Computed values

We ran HSE06 on LiAgAl2Sn2Se8 [Imm2] (remark: doubtful: it includes the strain energy of another functional's geometry) and found that its energy of mixing from AgAlSnSe4 and LiAlSnSe4 in the Imma structure is -0.262 meV/atom.